DFT results

Si(100)-(2×1), with one OH and one H on each dimer, and every OH on the same side of the row, after replacing 0.8 OH per nm² by Cl, removal of one surface atom as SiCl(g), 1.18 nm² cell / rev-vdW-DF2//r²SCAN+rVV10 (remark: not checked against measurements; an upper bound) / E_removal (easiest site found, any ligands from the surface): 5.74 eV